Calculated properties

NiAg2Zn (P4/mmm, tetragonal)
functional: GGA-PBEsol
crystallographic density D_x: 9.948 g cm⁻³
mean distance to the closest neighbouring atom: 2.715 Å
a-axis lattice constant: 3.847 Å
c-axis length: 3.833 Å
mean distance d_avg of the 12 nearest atoms from the Ag site: 2.717 Å

Ru4Rh2CoIrAl8 (Cmmm, orthorhombic)
functional: GGA-PBEsol
crystallographic density D_x: 8.615 g cm⁻³
mean distance to the closest neighbouring atom: 2.547 Å
a-axis lattice constant: 5.913 Å
b lattice parameter: 11.87 Å
c-axis length: 5.917 Å
mean distance d_avg of the 8 nearest atoms from the Ir site: 2.574 Å